Calculated properties

Q: What does HSEsol give for Al4N3As (space group Pmm2)?
A: The lowest ω_opt(Γ) (< 0 if imaginary) is 129.7 cm^-1.

Q: What does hybrid DFT (HSE06) give for orthorhombic C4HfTaV2 (space group No. 65)?
A: The ΔE_f is -0.6 eV atom⁻¹.

Q: What does mBEEF give for KSnGaF6 (space group P312)?
A: The harmonic average of the effective mass of holes over crystal directions is 1.205 m_e.

Task: estimate the DFT (PBEsol) result for tetragonal F4O2Rb2Te (space group No. 87) (under uniaxial strain of -2.4% in the [001] direction, other dimensions fixed).
Answer: strain energy E_s 0.814 meV per atom and uniaxial stress (tension positive) -0.550 GPa

Q: What does MN15 give for hexagonal NNaSn (space group No. 186)?
A: The theoretical smallest direct gap is 3.953 eV.

Q: What does PET-OMAD-S (machine-learned potential) give for hexagonal Cu6InLi (space group No. 187)?
A: The ΔE_f is 0.0 eV atom⁻¹.

Q: What does DFT (r2SCAN) give for tetragonal NbPt3 (space group No. 123)?
A: The ΔE_f is -0.5 eV atom⁻¹.

Q: What does HSEsol give for TiMoVCrC2 (space group P4mm)?
A: The elastic constant C33 is 539.5 GPa, the elastic constant C44 is 153.0 GPa, the ν_H is 0.240, the polycrystalline longitudinal elastic wave velocity v_l is 8.741 km/s, the polycrystalline transverse sound velocity is 5.115 km/s and the θ_D^el is 766.0 K.

Q: What does PET-OMat-S (machine-learned potential) give for hexagonal ordered MgTe0.75Se0.25 (space group No. 186)?
A: The κ_l,avg (300 K) is 7.258 W/(m K), the lattice thermal conductivity perpendicular to the c axis at 300 K is 6.729 W/(m K), the lattice thermal conductivity κ_L along c at 300 K is 8.315 W/(m K) and the average lattice thermal conductivity of the isotopically pure crystal at 300 K is 7.515 W/(m K).

Task: estimate the DFT (PBEsol) result for K2TlCl3 (space group Immm) (+0.5% biaxial strain in the (100) plane) (remark: without LO-TO splitting).
Answer: highest-frequency Γ mode without LO–TO splitting 142 cm^-1

Q: What does BEEF-vdW give for orthorhombic Pd3S (space group No. 63)?
A: The theoretical E_g is 0.0 eV.

Task: estimate the DFT (PBEsol) result for trigonal ordered In1.5Al1.5NSb2 (space group No. 156).
Answer: average volume per atom 25 Å³/atom

Q: What does DFT (PBEsol) give for In3AlPSb3 (space group P3m1) (remark: without LO-TO splitting)?
A: The highest-frequency Γ mode without LO–TO splitting is 311 cm^-1.

Task: estimate the PBE0 result for orthorhombic BaMg2O3 (space group No. 71) (biaxially strained by +0.8% in the (100) plane).
Answer: theoretical smallest direct gap 5.599 eV

Q: What does hybrid DFT (HSE06) give for Hf2CrN (space group R-3m) (remark: without LO-TO splitting)?
A: The highest-frequency Γ mode without LO–TO splitting is 526 cm^-1.

Task: estimate the DFT (r2SCAN) result for rhombohedral BGa4NP4 (space group No. 160) (remark: without LO-TO splitting).
Answer: highest-frequency Γ mode without LO–TO splitting 723 cm^-1

Q: What does DFT (PBEsol) give for Rb2GeF4Br2 (space group I4/mmm) (+2.25% biaxial strain in the (100) plane) (remark: without LO-TO splitting)?
A: The highest-frequency Γ mode without LO–TO splitting is 552 cm^-1.

Task: estimate the DFT (PBEsol) result for HgAlSeI (space group P3m1) (remark: doubtful: it relaxed to a cell whose proportions differ from the given one's by over 8%).
Answer: K_0 18 GPa

Q: What does PET-MAD-S 1.6 (machine-learned potential) give for Si4GeSn3 (space group Cmm2) (+1.5% biaxial strain in the (001) plane)?
A: The average volume per atom is 26 Å³/atom.

Task: estimate the MACE-MPA-0 (machine-learned potential) result for monoclinic Ag3Nb8Pd (space group No. 12).
Answer: ΔE_f 0.0 eV atom⁻¹

Q: What does OFR2 give for Hf3SiC (space group Pm-3m)?
A: The theoretical E_g is 0.0 eV.

Q: What does DFT (r2SCAN) give for rhombohedral BiNa2O6Ta (space group No. 146) (biaxially strained by -1.6% in the (10-10) plane) (remark: without LO-TO splitting)?
A: The highest-frequency Γ mode without LO–TO splitting is 847 cm^-1.

Task: estimate the DFT (r2SCAN) result for trigonal Al2InN6Sc3 (space group No. 156).
Answer: theoretical E_g 1.0 eV

Q: What does DFT-LDA give for GaAlN2 (space group I-42d) (+0.8% biaxial strain in the (100) plane)?
A: The theoretical E_g is 2.9 eV.

Task: estimate the DFT (r2SCAN) result for rhombohedral F6GaMn (space group No. 148).
Answer: average volume per atom 12 Å³/atom

Q: What does hybrid DFT (HSE06) give for tetragonal Co2Ge2Lu (space group No. 139) (remark: without LO-TO splitting)?
A: The highest-frequency Γ mode without LO–TO splitting is 326 cm^-1.

Task: estimate the DFT-LDA result for Au5Sn (space group R32).
Answer: lowest ω_opt(Γ) (< 0 if imaginary) 49.23 cm^-1

Q: What does DFT (r2SCAN) give for orthorhombic ordered Al0.25Sc0.25In0.5N (space group No. 65)?
A: The lowest ω_opt(Γ) (< 0 if imaginary) is 80.56 cm^-1.

Q: What does hybrid DFT (HSE06) give for hexagonal CHf2Mg (space group No. 194) (using the MgTi2C cell parameters)?
A: The DOS within ~0.2 eV of E_F is 0.517 states/eV per atom.

Q: What does DFT (PBEsol) give for rhombohedral Ag2Cl6NaSc (space group No. 146) (under biaxial strain of +1.5% in the (0001) plane, other dimensions fixed)?
A: The static dielectric constant κ is 11.

Q: What does AM05 give for tetragonal Ge2NiSnSr (space group No. 107)?
A: The DOS within ~0.2 eV of E_F is 0.374 states/eV per atom.

Q: What does hybrid DFT (HSE06) give for monoclinic ordered Cd0.75Zn0.25S0.75Te0.25 (space group No. 6) (biaxially strained by -0.5% in the (010) plane) (remark: without LO-TO splitting)?
A: The highest-frequency Γ mode without LO–TO splitting is 297 cm^-1.